Computed values

At the r2SCAN with semicore states level, an O atom (bonded to 2 In and 1 Ga at 2.00 to 2.09 Å) in amorphous phase of In-Ga-Zn-O with 2:3:1 cation stoichiometry (defect-free, quenched sample 8) (remark: such values missed their lab check; a learned potential made the glass) shows a NQCC C_Q for ¹⁷O of 3.44 MHz.
At the LAK on r2SCAN geometries level, an O atom (bonded to 3 In; 3.10 Å from the defect) at an O vacancy holding two H (charge 0; as two H on metals; the missing O was bonded to 3 In and 1 Ga; nearest metals In at 2.1 Å, Ga at 2.2 Å, In at 2.3 Å, In at 2.4 Å and In at 3.3 Å) in amorphous In-Ga oxide (In:Ga = 3:1) (remark: such values missed their lab check; a learned potential made the glass) shows a NQCC C_Q for ¹⁷O of 4.35 MHz.
According to LAK on r2SCAN geometries, an O atom (bonded to 1 In, 2 Ga and 1 Zn; 3.69 Å from the defect) at an O vacancy (charge 0; the missing O was bonded to 2 Ga and 1 Zn; nearest metals Ga at 1.6 Å, Ga at 1.9 Å, Zn at 2.6 Å, Ga at 3.0 Å and Ga at 3.1 Å) in amorphous phase of In-Ga-Zn-O with 1:2:1 cation stoichiometry (remark: such values missed their lab check; a learned potential made the glass) has a NQCC C_Q for ¹⁷O of 1.22 MHz.
At the HSE06 on r2SCAN geometries level, an O atom (bonded to 2 Ga and 2 Zn; 3.86 Å from the defect) at interstitial H (charge +1; as a hydroxyl; nearest metals Ga at 2.3 Å, Ga at 2.3 Å, Zn at 2.4 Å, Ga at 2.7 Å and Zn at 3.0 Å) in amorphous ternary oxide containing gallium and zinc in a mole ratio of 1 to 1 (remark: such values missed their lab check; a learned potential made the glass; includes a lasting rearrangement of the glass) shows a NQCC C_Q for ¹⁷O of 3.79 MHz.
According to LAK on r2SCAN geometries, an O atom (bonded to 2 In and 1 Ga; 2.59 Å from the defect) at an O vacancy with one H 4.3 Å away (charge -1; as H on metal; the missing O was bonded to 2 In and 1 Ga; the metals nearest to the vacant site are In at 1.8 Å, In at 2.0 Å, In at 2.2 Å, In at 2.3 Å and In at 3.8 Å) in amorphous ternary oxide containing indium and gallium in a mole ratio of 2 to 1 (remark: such values missed their lab check; a learned potential made the glass; it may ionize in a larger cell; metals trap two of the electrons, and in HSE06 such forms are almost never as stable as charge +1) has a NQCC C_Q for ¹⁷O of 4.68 MHz.
At the r²SCAN level, an O atom (bonded to 2 In and 1 Zn; to 3 In and 1 Zn without the defect; 3.63 Å from the defect) at an O vacancy with one H 2.2 Å away (charge -1; as H on metal; the missing O was bonded to 2 In and 1 Zn; the metals nearest to the vacant site are In at 1.6 Å, In at 1.8 Å, Zn at 2.3 Å, In at 3.2 Å and In at 3.3 Å) in amorphous ternary oxide containing indium and zinc in a mole ratio of 1 to 1 (remark: such values missed their lab check; a learned potential made the glass; the structure isn't a minimum in HSE06; it may ionize in a larger cell; metals trap two of the electrons, and in HSE06 such forms are almost never as stable as charge +1; the sign means little, as η is near 1) shows a NQCC C_Q for ¹⁷O of -3.38 MHz and an asymmetry parameter η of the electric field gradient tensor of 0.91.
At the r²SCAN level, an O atom (bonded to 3 In and 1 Zn; 3.09 Å from the defect) at an O vacancy holding one H (charge +1; as H on metal; the missing O was bonded to 3 In and 1 Zn; nearest metals In at 2.1 Å, In at 2.2 Å, Zn at 2.6 Å, In at 2.7 Å and Zn at 2.9 Å) in amorphous phase of In-Ga-Zn-O with 3:1:1 cation stoichiometry (remark: such values missed their lab check; a learned potential made the glass) shows a NQCC C_Q for ¹⁷O of 1.47 MHz and an asymmetry parameter η of the electric field gradient tensor of 0.81.
According to LAK on r2SCAN geometries, an O atom (bonded to 1 In and 3 Zn at 1.90 to 2.06 Å) in amorphous phase of In-Ga-Zn-O with 1:1:4 cation stoichiometry (defect-free, quenched sample 6) (remark: such values missed their lab check; a learned potential made the glass) has a NQCC C_Q for ¹⁷O of 1.73 MHz.
At the r2SCAN with semicore states level, an O atom (bonded to 1 In and 2 Ga at 1.85 to 2.14 Å) in amorphous ternary oxide containing indium and gallium in a mole ratio of 1 to 5 (defect-free, quenched sample 4) (remark: such values missed their lab check; a learned potential made the glass; the sign means little, as η is near 1) shows a NQCC C_Q for ¹⁷O of 4.30 MHz.
According to LAK on r2SCAN geometries, an O atom (bonded to 2 Ga and 2 Zn; 2.44 Å from the defect) at an O vacancy holding two H (charge 0; as two H on metals; the missing O was bonded to 3 Ga; nearest metals Ga at 1.8 Å, Ga at 2.1 Å, Ga at 2.2 Å, Ga at 3.1 Å and Zn at 3.4 Å) in amorphous ternary oxide containing gallium and zinc in a mole ratio of 5 to 1 (remark: such values missed their lab check; a learned potential made the glass) has a NQCC C_Q for ¹⁷O of 4.01 MHz.
According to HSE06 on r2SCAN geometries, an O atom (bonded to 3 Ga; 3.37 Å from the defect) at an O vacancy with one H 2.1 Å away (charge -1; as H on metal; the missing O was bonded to 3 Ga; the metals nearest to the vacant site are Ga at 1.4 Å, Ga at 1.6 Å, Ga at 2.2 Å, Ga at 3.2 Å and Ga at 3.6 Å) in amorphous-phase Ga2O3 (remark: such values missed their lab check; a learned potential made the glass; metals trap two of the electrons) has a NQCC C_Q for ¹⁷O of 6.36 MHz.
According to HSE06 on r2SCAN geometries, an O atom (bonded to 2 In and 2 Zn; 2.62 Å from the defect) at interstitial H (charge +1; as a hydroxyl; nearest metals Zn at 2.4 Å, Zn at 2.5 Å, Zn at 2.5 Å, Zn at 2.6 Å and In at 2.7 Å) in amorphous ternary oxide containing indium and zinc in a mole ratio of 1 to 5 (remark: such values missed their lab check; a learned potential made the glass) has a NQCC C_Q for ¹⁷O of 3.09 MHz.
According to LAK on r2SCAN geometries, an O atom (bonded to 1 Ga and 3 Zn; 2.89 Å from the defect) at interstitial H (charge -1; as H on metal; nearest metals Zn at 1.7 Å, Zn at 2.0 Å, Zn at 2.4 Å, Zn at 2.5 Å and Zn at 2.9 Å) in amorphous ternary oxide containing gallium and zinc in a mole ratio of 1 to 5 (remark: such values missed their lab check; a learned potential made the glass; usually not the lowest form at this charge) has a NQCC C_Q for ¹⁷O of 3.03 MHz.
According to LAK on r2SCAN geometries, an O atom (bonded to 1 In, 1 Ga and 2 Zn at 1.94 to 2.22 Å) in amorphous In-Ga-Zn oxide (In:Ga:Zn = 1:4:1) (defect-free, quenched sample 5) (remark: such values missed their lab check; a learned potential made the glass; the sign means little, as η is near 1) has a NQCC C_Q for ¹⁷O of 2.38 MHz.
According to HSE06 on r2SCAN geometries, an O atom (bonded to 2 In and 2 Zn; 3.69 Å from the defect) at an O vacancy holding two H (charge 0; as one H on metal and a hydroxyl; the missing O was bonded to 2 In and 1 Ga; nearest metals Ga at 1.9 Å, In at 2.3 Å, In at 2.5 Å, Zn at 3.2 Å and Zn at 3.8 Å) in amorphous phase of In-Ga-Zn-O with 5:1:6 cation stoichiometry (remark: such values missed their lab check; a learned potential made the glass; it may ionize in a larger cell) has a NQCC C_Q for ¹⁷O of -2.56 MHz.
At the r²SCAN level, an O atom (of a hydroxyl; neighbours Ga at 1.91 Å (which has 5 O), Zn at 1.94 Å (4 O); H at 0.975 Å; 0.97 Å from the defect) at interstitial H (charge +1; as a hydroxyl; nearest metals Zn at 2.3 Å, Ga at 2.4 Å, Ga at 2.9 Å, Zn at 3.0 Å and Ga at 3.1 Å) in amorphous Ga-Zn oxide (Ga:Zn = 2:1) (remark: such values missed their lab check; a learned potential made the glass; includes a lasting rearrangement of the glass) shows a NQCC C_Q for ¹⁷O of 7.26 MHz and an asymmetry parameter η of the electric field gradient tensor of 0.67.